Computed values

Within r2SCAN meta-GGA, In2SnS4 (Cmcm, #63) is found to have a ΔE_f of -0.64 eV/atom.
CaRuO3 (Pnma) was studied in r2SCAN meta-GGA, where its net spin moment equals 0.40 Bohr magnetons per atom.
Li2BaPa2O7 (I4/mmm, #139) was studied in r2SCAN meta-GGA, where its m_h* (ab plane) equals 2.0 mₑ and its hole effective mass along the c axis equals 1.5 mₑ.
Within r2SCAN meta-GGA, the 119Sn Mössbauer spectrum of Ca2Rh2In3Sn (Cm) is found to have a δ(Sn) relative to CaSnO3 or SnO2 of 1.78 mm/s, a quadrupole splitting (QS) at the Sn site of -1.10 mm/s, a principal component of the electric field gradient at the tin site of 13.2 ×10²¹ V/m² and a η_Q(Sn) of 0.23.
Zr9O2N4 (P-3c1, #165) was studied in r2SCAN meta-GGA, where its bulk modulus B equals 199 GPa.
Within r2SCAN meta-GGA, Sr2MgRh4P3 (P-4m2, #115) is found to have a plasma energy of 3.39 eV, a root mean square (RMS) electron velocity on the Fermi surface of 4.45 ×10⁵ m/s, an interconnect figure of merit ρλ of 20.5 ×10⁻¹⁶ Ω m², a plasma frequency along the direction where it is lowest of 3.28 eV, a largest principal value of ω_p of 3.60 eV and a product of bulk resistivity and mean free path (ρ_0λ) along the optimal axis of 18.0 ×10⁻¹⁶ Ω m².
Cs2KGaP2 (Ibam, #72) was studied in r²SCAN+rVV10 shifted to the HSE06 gap, where its theoretical absorption onset relative to the band gap equals 0.25 eV, its optical absorption edge at 10 μm⁻¹ (direct transitions only) equals 2.51 eV, its coefficient of direct absorption for 589 nm light equals 1.9 per μm and its maximum theoretical PV efficiency for a 0.5-micrometer-thick absorber (direct absorption only) equals 18.6 %.
Within r2SCAN meta-GGA, AcCuO3 (Pm-3m, #221) is found to have a mean Bader basin volume V_Bader of Cu of 7.1 Å^3, a mean Bader basin volume V_Bader of Ac of 19.4 Å^3 and a mean Bader basin volume V_Bader of O of 11.1 Å^3.
MgSn2Se4 (C2/m, #12) was studied in r²SCAN+rVV10, where its nearest-neighbour Se–Se distance equals 2.41 Å, its Sn–Se nearest-neighbor distance equals 2.65 Å and its Mg–Se nearest-neighbor distance equals 2.75 Å.
La2Pt4GeP3 (P-4m2) was studied in r2SCAN meta-GGA, where its mean atomic volume equals 18.3 Å3/atom.
Within r2SCAN meta-GGA, Ti2CrB6 (P6/mmm, #191) is found to have a plasma energy of 3.26 eV, a root mean square (RMS) electron velocity on the Fermi surface of 4.29 ×10⁵ m/s, an interconnect figure of merit ρλ of 21.6 ×10⁻¹⁶ Ω m², a plasma frequency along the direction where it is lowest of 3.20 eV, a largest principal value of ω_p of 3.36 eV and a product of bulk resistivity and mean free path (ρ_0λ) along the optimal axis of 20.4 ×10⁻¹⁶ Ω m².
Li2Mn5O10 (P-1) was studied in r²SCAN+U, where its valence-band separation E_v1 − E_v2 within the VBM spin channel equals 0.68 eV.
C27H29NO6S (P1, #1) was studied in r²SCAN+rVV10, where its elastic modulus c11 equals 21.5 GPa, its elastic modulus c12 equals 10.4 GPa, its elastic modulus c13 equals 9.8 GPa, its elastic modulus c22 equals 17.0 GPa, its elastic modulus c23 equals 8.5 GPa and its elastic modulus c33 equals 22.4 GPa.
BaPdSn (P21/c, #14) was studied in r2SCAN meta-GGA, where its plasma energy equals 1.97 eV, its root mean square (RMS) electron velocity on the Fermi surface equals 4.45 ×10⁵ m/s, its interconnect figure of merit ρλ equals 59.1 ×10⁻¹⁶ Ω m², its plasma frequency along the direction where it is lowest equals 1.66 eV, its largest principal value of ω_p equals 2.47 eV and its product of bulk resistivity and mean free path (ρ_0λ) along the optimal axis equals 41.0 ×10⁻¹⁶ Ω m².
Within r2SCAN meta-GGA, Y2InSn (Amm2, #38) is found to have an Y 4d electron count per atom (filled states) of 2.0, a centroid of the occupied Y 4d PDOS (E_F = 0) of -1.66 eV, an In 5s electron count per atom (filled states) of 1.2, a centroid of the occupied In 5s PDOS (E_F = 0) of -5.67 eV, an In 5p electron count per atom (filled states) of 2.4 and a centroid of the occupied In 5p PDOS (E_F = 0) of -2.05 eV.
Within HSE06 hybrid DFT, C2H5N2Cl (Cmc21, #36) is found to have a theoretical electronic band gap of 6.35 eV.